According to optB86b-vdW on r2SCAN geometries, an Ag interstitial in orthorhombic RhSi (space group Pnma) (remark: not checked against measurements; it pushes an atom of Rh off its site) has an Ag defect formation energy (reference: elemental bulk Ag) of 3.82 eV.